{"formula": "MgCd2ZnS4", "sg": "P-42m", "xc": "GGA-PBEsol", "static dielectric constant ε0": 8.7}
{"formula": "Cs₂SCl₆", "sg": "No. 225", "xc": "GGA-PBEsol", "static dielectric constant ε0": 7.6}
{"formula": "Ti₂LaKO₆", "sg": "No. 12", "xc": "GGA-PBEsol", "static dielectric constant ε0": 18.0}
{"formula": "CsHSe", "sg": "P-1", "xc": "r2SCAN meta-GGA", "static dielectric constant ε0": 5.9}